crystal; symmetry; system; method; remark; result; experiment
CrTi4NbN6; P-3m1; uniaxially strained by +1% along [0001]; LDA; -; "density of states within about 0.4 eV of the Fermi energy 0.459 states/eV per atom; spin polarization near the Fermi level 7.42 %; largest single-site spin moment (m_max) 1.930 Bohr magnetons"; -
NaNb4O5F; P4/mmm; -2% biaxial strain in the (001) plane; PBEsol; -; "density of states within about 0.4 eV of the Fermi energy 0.242 states/eV per atom; energy relative to the unstrained structure 18.32 meV atom⁻¹; half-trace of the in-plane stress tensor (compression negative) -11.59 GPa"; -
SnSi2; P3m1; (0001) biaxial strain, ε∥ = -3.6%, ε⊥ = 0; PBEsol; -; density of states within about 0.4 eV of the Fermi energy 0.208 states/eV per atom; -
Rh6B2Sn5; P-62m; -; PBEsol+SOC; -; density of states within about 0.4 eV of the Fermi energy 0.311 states/eV per atom; -
Hf3Ni4; R-3; -; LDA; -; density of states within about 0.4 eV of the Fermi energy 0.683 states/eV per atom; -
SrSiSb; R3; -; PBEsol; -; density of states within about 0.4 eV of the Fermi energy 0.442 states/eV per atom; -
B2 MnAu; Pm-3m; -; LDA; -; "density of states within about 0.4 eV of the Fermi energy 0.642 states/eV per atom; largest single-site spin moment (m_max) 3.663 Bohr magnetons"; MnAu (phase not stated): ordered moment = 4.6 μB (for Mn, neutron diffraction)
PdTi2GeSi2; P4mm; under 4 GPa; rVV10; -; density of states within about 0.4 eV of the Fermi energy 0.746 states/eV per atom; -
La2Ag17; R-3m; -; r2SCAN+SOC; -; density of states within about 0.4 eV of the Fermi energy 0.445 states/eV per atom; -
Zr10Al3Sn3; P-62m; -; PBEsol; -; density of states within about 0.4 eV of the Fermi energy 0.723 states/eV per atom; -
HfNb3S8; P-3m1; -; r2SCAN; -; density of states within about 0.4 eV of the Fermi energy 0.431 states/eV per atom; -
WMoSe2Te2; P21/m; +0.75% uniaxial strain along [100]; LDA; -; density of states within about 0.4 eV of the Fermi energy 0.341 states/eV per atom; -
Ti3Nb3Al2C4; P3m1; uniaxially strained by -2% along [11-20]; PBEsol; -; "density of states within about 0.4 eV of the Fermi energy 0.316 states/eV per atom; energy relative to the unstrained structure 5.260 meV atom⁻¹; uniaxial tensile stress (negative in compression) -6.637 GPa"; -
nickel(II) sulfide (NiS); Fm-3m; uniaxially strained by +4.5% along [111]; PBE; doubtful; density of states within about 0.4 eV of the Fermi energy 0.678 states/eV per atom; -
Hf2Ni2GeSi; Pmn21; -; LDA; doubtful: the average over energy may be far from the value at the Fermi level itself, and can even change the other way; density of states within about 0.4 eV of the Fermi energy 0.391 states/eV per atom; -
Y2In3GaAs6; Pmm2; at 4 GPa; PBEsol; -; density of states within about 0.4 eV of the Fermi energy 0.352 states/eV per atom; -